[r²SCAN+rVV10] P42/nmc ZrO2(100) on Pnma ScAlO3(001): work of separation = 2.15 J/m², shortest distance across = 2.04 Å, interface dipole = -0.915 eV
[r²SCAN+rVV10 with HSE06 band edges] cubic CdTe(110)/rhombohedral RbNdSe2(10-14) (remark: 4f levels left out): valence offset (film less substrate) = 0.334 eV, conduction offset (film less substrate) = -0.883 eV
[r²SCAN+rVV10] hexagonal ZrB2(0001) deposited on ilmenite-type CaSnO3(0001) (remark: this method failed a lab check: work of separation): work of separation = 2.21 J/m²
[r²SCAN+rVV10 with HSE06 band edges] bcc Cs(110)/cubic GaN(110) (remark: this method failed a lab check: a barrier's change between two metals on one substrate): electron barrier = 0.0789 eV, hole barrier = 2.92 eV [experiment: Cs on GaN: Schottky barrier for electrons 0.14 eV (Ga flux and annealed surface, I-V), Schottky barrier for holes 3.2 eV (single crystal, (0001) face, photoemission spectroscopy)]
[r²SCAN+rVV10] monoclinic NbTe2 [#12]: shear modulus = 26 GPa, Young's modulus = 65 GPa
[r²SCAN] ScAlCO [#186]: strain at the best match to Si(111) that keeps its symmetry = 2.8 %, smallest cell that fits Si(111) within 2% = 116 Å², strain at the best simple match to Si(111) that keeps its symmetry = 18.7 %, strain at the best simple match to Si(111) = 18.7 %
[r²SCAN+rVV10] tetragonal ZrO2(001) deposited on cubic ZnSe(100): work of separation = 0.431 J/m², shortest distance across = 2.04 Å, interface dipole = -0.787 eV
[r²SCAN+rVV10] cubic TaN(100) deposited on hexagonal WN(10-10): work of separation = 3.00 J/m², shortest distance across = 2.05 Å, contact potential = -2.24 eV
[r²SCAN+rVV10] hexagonal Li3P(10-11) deposited on hexagonal ZnO(10-10): work of separation = 1.53 J/m², shortest distance across = 1.86 Å, interface dipole = -1.68 eV
[r²SCAN+rVV10] cubic CaS(100) deposited on tetragonal BaTiO3(100), lattice match 2: work of separation = 0.717 J/m², shortest distance across = 2.40 Å, interface dipole = -0.360 eV
[r²SCAN+rVV10] tetragonal ZrSiS(001) deposited on tetragonal TlInTe2(100), lattice match 2: shortest distance across = 3.45 Å, interface dipole = 0.168 eV
[r²SCAN with HSE06 band edges] Ti3SiC2 on GaP(110) (remark: this method failed a lab check: a barrier's change between two contacts on one III–V crystal; this method failed a lab check: a barrier's change between two nitrides or other such compounds on Si or Ge): electron barrier = 0.948 eV, hole barrier = 1.29 eV
[r²SCAN+rVV10 with HSE06 band edges] cubic SrTiO3(100)/tetragonal BaTe3(001): valence offset (film less substrate) = -0.423 eV, conduction offset (film less substrate) = 1.53 eV
[r²SCAN+rVV10] bcc Ta(110) deposited on tetragonal Sr2TiO4(001): shortest distance across = 2.00 Å, interface dipole = 3.71 eV
[HSE06+SOC] Si/Si1−xGex (x = 0.5625) heterostructure on a (001) Si0.4375Ge0.5625 substrate: electron barrier from the first layer into the second = 0.503 eV, hole barrier from the first layer into the second = -0.295 eV, computed first layer's gap = 0.750 eV, computed second layer's gap = 0.958 eV
[r²SCAN+rVV10] P3121 AlPO4(10-10) on Pnna BiTaO4(010): work of separation = 0.157 J/m², shortest distance across = 2.77 Å, interface dipole = 0.0152 eV
[r²SCAN+rVV10 with HSE06 band edges] γ-AgI(110)/cubic Ge(110): valence offset (film less substrate) = -0.890 eV, conduction offset (film less substrate) = 0.715 eV
[r²SCAN+rVV10] rhombohedral RbDyS2(11-20) deposited on cubic SrTiO3(110), lattice match 2: work of separation = 0.726 J/m², shortest distance across = 2.23 Å, interface dipole = -0.253 eV
[r²SCAN+rVV10] cubic TaC(100) deposited on tetragonal TiAl(110), lattice match 2: work of separation = 2.51 J/m², shortest distance across = 2.11 Å, contact potential = -0.581 eV
[r²SCAN+rVV10] WS2/ZrNI bilayer: binding energy = 16.5 meV/Å², spacing = 3.62 Å, interface dipole = 0.0713 eV
[r²SCAN+rVV10 with HSE06 band edges] WSTe/MoxW1−xTe2 (x = 0.75) bilayer: electron barrier from the lower sheet into the upper = 0.661 eV
[r²SCAN] PdSi on Si(110): interface energy = 0.988 J/m²
[r²SCAN+rVV10 with HSE06 band edges] cubic ZrOS(110)/orthorhombic LaInO3(001), lattice match 2: valence offset (film less substrate) = 0.723 eV, conduction offset (film less substrate) = -0.144 eV
[r²SCAN+rVV10 with HSE06 band edges] trigonal Tm2O2S(0001)/cubic SrSe(100) (remark: 4f levels left out): valence offset (film less substrate) = -0.592 eV, conduction offset (film less substrate) = 0.600 eV